DFT results

When SiGe [P6$_{3}$/mmc, #194] is calculated with DFT-LDA, the formation energy from the elements is 0.35 eV atom⁻¹.
We ran MACE-MPA-0+D3(BJ) (machine-learned potential) on Zn$_{5}$C$_{2}$Te [P$\bar{6}$2m, #189] and found that its formation energy from the elements is 0.45 eV atom⁻¹.